DFT results

We ran PBEsol on r2SCAN geometries on Zr_W in a-Ni55W45 (mean over sites) (remark: the same calculation in r2SCAN missed its lab check; a learned potential made the glass; some hops end in hardly any well; only 1 site gave a value; sites were chosen for an easy hop of the host's atom) and found that its Q − Q_self for the vacancy hop, with W as the self-diffusing atom (barrier difference less binding) is -0.91 eV.